DFT results

Compound & Space group & Case & Theory & Remark & Result \\
\hline
rhombohedral hafnium zirconium nitride (Hf₂Zr₂N₃) & R3̄m, #166 & (101̄7)-oriented surface & RPBE & on (10−17), with the saddle 1.92 eV below the gas & barrier to splitting gaseous N2 in RPBE 0.00 eV \\
hexagonal chromium gallium carbide (Cr₂GaC) & P6₃/mmc, #194 & (101̄0)-oriented surface & RPBE & on (10−10), next to Cr and Ga & barrier to splitting gaseous N2 in RPBE 1.62 eV; barrier to splitting adsorbed N2 in RPBE 1.98 eV; transition-state energy for splitting N2 in RPBE 1.615 eV; energy of N2's fragments side by side in RPBE 0.61 eV \\
CoNi7Si8 & P-1 & (-111) surface & RPBE & on (−111), next to Ni and Si & barrier to splitting gaseous N2 in RPBE 2.34 eV; barrier to splitting adsorbed N2 in RPBE 2.64 eV; transition-state energy for splitting N2 in RPBE 2.341 eV; energy of N2's fragments side by side in RPBE 0.57 eV \\
tetragonal nickel zinc phosphide (Ni₇ZnP₂) & I4/mmm, #139 & (116)-oriented surface & RPBE & on (116), next to Ni and Zn & barrier to splitting gaseous N2 in RPBE 2.76 eV; barrier to splitting adsorbed N2 in RPBE 3.12 eV; transition-state energy for splitting N2 in RPBE 2.76 eV; energy of N2's fragments side by side in RPBE 2.57 eV \\
orthorhombic NiGeSb (010) surface & Pbca, #61 & - & RPBE & on (010), nearest to Ge and Ni & barrier to splitting gaseous N2 in RPBE 4.18 eV; transition-state energy for splitting N2 in RPBE 4.18 eV; energy of N2's fragments side by side in RPBE 3.60 eV \\
Sr2Cd3Ga & Cm & (001) surface & RPBE & on the SrGa side of (001), next to Cd, Ga and Sr & barrier to splitting gaseous N2 in RPBE 2.64 eV; barrier to splitting adsorbed N2 in RPBE 2.78 eV; transition-state energy for splitting N2 in RPBE 2.641 eV; energy of N2's fragments side by side in RPBE 2.17 eV \\
tetragonal FeCo₄ intermetallic & I4/m, #87 & (310)-oriented surface & RPBE & on (310), next to Co and Fe & barrier to splitting gaseous N2 in RPBE 1.56 eV; barrier to splitting adsorbed N2 in RPBE 1.70 eV; transition-state energy for splitting N2 in RPBE 1.56 eV; energy of N2's fragments side by side in RPBE 0.03 eV \\
tetragonal zirconium rhenium antimonide (Zr₁₀ReSb₅) & I422, #97 & (110)-oriented surface & RPBE & on the Zr side of (110), with the saddle 2.35 eV below the gas & barrier to splitting gaseous N2 in RPBE 0.00 eV \\
orthorhombic La₂NiRh₂ intermetallic & Cmce, #64 & (131)-oriented surface & RPBE & on (131), next to La and Rh & barrier to splitting gaseous N2 in RPBE 0.36 eV \\
hexagonal hafnium tin nitride (Hf₃SnN₂) & P6₃/mmc, #194 & (101̄0)-oriented surface & RPBE & on (10−10), next to Hf and Sn & barrier to splitting gaseous N2 in RPBE 0.91 eV; barrier to splitting adsorbed N2 in RPBE 1.56 eV; transition-state energy for splitting N2 in RPBE 0.91 eV \\
Tb4FeGa6Ge6 & Im-3m & (111) surface & RPBE & on the Tb4Ga6Ge3 side of (111), next to Ga, Ge and Tb & barrier to splitting gaseous N2 in RPBE 2.51 eV; energy of N2's fragments side by side in RPBE 0.77 eV; transition-state energy for splitting N2 in RPBE 2.512 eV \\
orthorhombic strontium gallium germanide (SrGaGe₂) & Cmcm, #63 & (150)-oriented surface & RPBE & on (150), next to Ge and Sr & barrier to splitting gaseous N2 in RPBE 2.51 eV; transition-state energy for splitting N2 in RPBE 2.507 eV; energy of N2's fragments side by side in RPBE 1.11 eV \\
tetragonal titanium silicide (Ti₃Si₂) & P4/mbm, #127 & (001)-oriented surface & RPBE & on the Ti side of (001), with the saddle 2.80 eV below the gas & barrier to splitting gaseous N2 in RPBE 0.00 eV \\
cubic Dy₄CrGa₁₂ intermetallic & Im3̄m, #229 & (111)-oriented surface & RPBE & on the Dy4Ga9 side of (111), next to Cr and Dy & barrier to splitting gaseous N2 in RPBE 0.91 eV \\
U2Tc & Cmmm & (010) surface & RPBE & on (010), nearest to Tc & barrier to splitting gaseous N2 in RPBE 0.14 eV \\
Ti2Re & P-3m1 & (0001) surface & RPBE & on (0001), nearest to Re and Ti & barrier to splitting gaseous N2 in RPBE 0.01 eV \\
orthorhombic molybdenum nickel boride (MoNiB₂) & Pnma, #62 & (210)-oriented surface & RPBE & on (210), next to B, Mo and Ni & barrier to splitting gaseous N2 in RPBE 1.04 eV; energy of N2's fragments side by side in RPBE -0.81 eV \\
fcc Cu (111) surface & - & - & RPBE & on (111) & barrier to splitting gaseous N2 in RPBE 4.66 eV; energy of N2's fragments side by side in RPBE 4.50 eV; transition-state energy for splitting N2 in RPBE 4.659 eV \\
orthorhombic Mn₅Co₆Al intermetallic & Cmmm, #65 & (010)-oriented surface & RPBE & on the MnCo side of (010), next to Co and Mn & barrier to splitting gaseous N2 in RPBE 0.49 eV; barrier to splitting adsorbed N2 in RPBE 0.79 eV; transition-state energy for splitting N2 in RPBE 0.49 eV; energy of N2's fragments side by side in RPBE -1.89 eV \\
cubic manganese iron silicide (Mn₂FeSi) & F4̄3m, #216 & (110)-oriented surface & RPBE & on (110), next to Fe and Mn & barrier to splitting gaseous N2 in RPBE 0.76 eV; transition-state energy for splitting N2 in RPBE 0.76 eV; energy of N2's fragments side by side in RPBE 0.37 eV \\
MnFeGa & Pnma & (210) surface & RPBE & on (210), next to Fe, Ga and Mn & barrier to splitting gaseous N2 in RPBE 1.53 eV; energy of N2's fragments side by side in RPBE -0.02 eV; transition-state energy for splitting N2 in RPBE 1.527 eV \\
tetragonal Sc₁₂ZrAl₃ intermetallic & P4/mmm, #123 & (001)-oriented surface & RPBE & on the Sc side of (001), with the saddle 2.72 eV below the gas & barrier to splitting gaseous N2 in RPBE 0.00 eV \\
Ca2Rh3Si & R-3m & (01-12) surface & RPBE & on (01−12), next to Ca and Rh & barrier to splitting gaseous N2 in RPBE 1.92 eV; barrier to splitting adsorbed N2 in RPBE 2.62 eV; transition-state energy for splitting N2 in RPBE 1.92 eV; energy of N2's fragments side by side in RPBE 1.75 eV \\
W2Al & P-3m1 & (01-11) surface & RPBE & on (01−11), next to W & barrier to splitting gaseous N2 in RPBE 0.14 eV \\
monoclinic BaMg₁₁Ag intermetallic & C2/m, #12 & (001)-oriented surface & RPBE & on the Mg side of (001), next to Mg & barrier to splitting gaseous N2 in RPBE 0.52 eV \\
Ca3Pd2Cu & Pnma & (101) surface & RPBE & on (101), next to Ca, Cu and Pd & barrier to splitting gaseous N2 in RPBE 1.93 eV; energy of N2's fragments side by side in RPBE 0.84 eV; transition-state energy for splitting N2 in RPBE 1.934 eV \\
MgZn & Pmma & (111) surface & RPBE & on (111), next to Mg and Zn & barrier to splitting gaseous N2 in RPBE 2.16 eV; energy of N2's fragments side by side in RPBE -0.11 eV; transition-state energy for splitting N2 in RPBE 2.16 eV \\
triclinic Ag₁₃In₂ intermetallic & P1̄, #2 & (113̄)-oriented surface & RPBE & on (11−3), next to Ag and In & barrier to splitting gaseous N2 in RPBE 5.64 eV; energy of N2's fragments side by side in RPBE 5.44 eV; transition-state energy for splitting N2 in RPBE 5.637 eV \\
orthorhombic zirconium molybdenum silicide (ZrMoSi) & Pnma, #62 & (101)-oriented surface & RPBE & on (101), with the saddle 0.42 eV below the gas & barrier to splitting gaseous N2 in RPBE 0.00 eV \\
monoclinic Zr₂PdGa₃ intermetallic & Cm, #8 & (001)-oriented surface & RPBE & on the second side of (001), next to Ga, Pd and Zr & barrier to splitting gaseous N2 in RPBE 0.86 eV; barrier to splitting adsorbed N2 in RPBE 1.28 eV; transition-state energy for splitting N2 in RPBE 0.858 eV; energy of N2's fragments side by side in RPBE -0.33 eV \\
orthorhombic NbMo₅ intermetallic & Cmmm, #65 & (001)-oriented surface & RPBE & on the NbMo2 side of (001) & barrier to splitting gaseous N2 in RPBE 0.00 eV \\
tetragonal La₂Rh₂Au intermetallic & P4/mbm, #127 & (201)-oriented surface & RPBE & on (201), next to La and Rh & barrier to splitting gaseous N2 in RPBE 2.48 eV; transition-state energy for splitting N2 in RPBE 2.48 eV; energy of N2's fragments side by side in RPBE 0.92 eV \\